formula & symmetry & case & theory & remark & result & measured \\
\hline
diamond cubic Si & Fd-3m & - & HSE06 & - & theoretical E$_{g}$ (direct) 3.31 eV & smallest direct gap = 3.4 eV (diamond, approximate) \\
LuSeCl & Pmmn & - & DD-RSH-CAM with spin-orbit coupling & - & theoretical minimum direct energy gap less the fundamental gap with the dielectric-dependent range-separated hybrid DD-RSH-CAM 0.09 eV & - \\
kesterite CZSiS & - & - & r²SCAN & - & magnetization M 0.0 Bohr magnetons per atom & - \\
Zn$_{6}$In$_{5}$GaAs$_{6}$Te$_{6}$ & Pm & - & HSE06 & - & theoretical E$_{gap}$ 1.3 eV & - \\
barium niobium oxide (Ba$_{2}$Nb$_{5}$O$_{9}$) & P4/mmm & - & r²SCAN & - & modulus of rigidity 116 GPa; Young's modulus 290 GPa & - \\
(113) intermetallic LaPd$_{4}$Al surface & P4/mmm & - & r²SCAN & - & γ$_{surf}$ 1.3 J/m² & - \\
zirconium titanium silicide (Zr$_{3}$Ti$_{2}$Si$_{3}$) & Pnma & - & r²SCAN & - & volume 18 Å3/atom & - \\
sodium bismuth niobium oxide (Na$_{2}$BiNbO$_{6}$) & R3 & interstitial Cu atom ($\mathrm{Cu_{i}}$) & SCAN & in a cell of 20 atoms & single-atom copper binding energy in the host 0.51 eV; effective volume of one added copper atom 19.5 Å³ & - \\
niobium iron arsenide (NbFeAs) & F$\bar{4}$3m & - & r²SCAN & - & modulus of rigidity 105 GPa; Young's modulus 269 GPa & - \\
ruthenium thallium arsenide (Ru$_{2}$TlAs$_{2}$) & I4/mmm & (001) slab & r²SCAN & - & γ$_{surf}$ 0.2 J/m² & - \\
intermetallic TiRu$_{2}$OsAl$_{2}$ & P$\bar{3}$m1 & - & r²SCAN & - & theoretical E$_{gap}$ 0.0 eV & - \\
calcium beryllium nitride (CaBe$_{8}$N$_{6}$) & C2/m & - & r²SCAN & - & density 2.92 g/cm^3; cohesive energy (E$_{coh}$) 5.26 eV per atom & - \\
magnesium gallium tin arsenide (MgGa$_{2}$SnAs$_{4}$) & I$\bar{4}$2m & (110) slab & r2SCAN+rVV10 & - & γ$_{surf}$ 0.8 J/m² & - \\
HgCrO$_{4}$ (mercury(II) chromate) & Pmn2$_{1}$ & - & r²SCAN & - & density 5.97 g/cm^3; E$_{compound}$ − E$_{competing}$ phases 12 meV/atom; cohesive energy (E$_{coh}$) 3.87 eV per atom & HgCrO4 (monoclinic): density = 6.06 g/cm³ (298 K) \\
(0001) Hf$_{3}$SnC$_{2}$Sb surface & R3m & - & r²SCAN & - & γ$_{surf}$ 0.1 J/m² & - \\
KSiTe$_{2}$ & P$\bar{4}$2$_{1}$c & - & PBEsol & - & magnetization M 0.0 Bohr magnetons per atom & - \\
Ac$_{2}$O$_{2}$S & P$\bar{3}$m1 & - & r2SCAN+rVV10 & - & magnetization M 0.0 Bohr magnetons per atom & - \\
Ag$_{15}$HgMoO$_{4}$(AsO$_{4}$)(SO$_{4}$)$_{2}$Te$_{4}$ & P1 & - & r²SCAN & - & enthalpy of formation -0.8 eV per atom & - \\
Zr$_{7}$Pb$_{3}$C$_{4}$H$_{4}$ & P$\bar{3}$m1 & - & PBEsol & - & density 8.17 g/cm^3; E$_{compound}$ − E$_{competing}$ phases 30 meV/atom; total DOS at the Fermi energy 0.27 per eV per atom & - \\
lutetium zinc cobalt sulfide (LuZn$_{8}$Co$_{15}$S$_{32}$) & R$\bar{3}$m & - & HSEsol & - & enthalpy of formation -0.8 eV per atom & - \\
intermetallic LuNi & Cmcm & - & r²SCAN & - & current spin polarization P (majority minus minority) 0.00 %; ω$_{p}$,min over all directions 3.59 eV; largest principal value of the plasma frequency tensor 5.53 eV; electron mean free path–resistivity product λρ_0 11.7 10⁻¹⁶ Ω m²; ρλ along the best axis 8.4 10⁻¹⁶ Ω m²; resistivity scaling figure of merit ρ$_{0}$ × λ (worst axis) 20.2 10⁻¹⁶ Ω m² & - \\
scandium zirconium molybdenum nitride (Sc$_{2}$ZrMoN$_{4}$) & P2/c & - & r²SCAN & - & E$_{compound}$ − E$_{competing}$ phases 34 meV/atom; total DOS at the Fermi energy 0.18 per eV per atom & - \\
(10$\bar{1}$8) Sc$_{3}$Hf$_{2}$B$_{4}$N$_{3}$ surface & P6$_{3}$mc & - & PBEsol & - & γ$_{surf}$ 2.8 J/m² & - \\
Mg2CdS3 & Cmc21 & Na on Mg's site & the study of a defect (r2SCAN, along one configuration coordinate) & - & defect luminescence FWHM at 300 K 0.40 eV; Huang–Rhys parameter S of the defect center 18.8 & - \\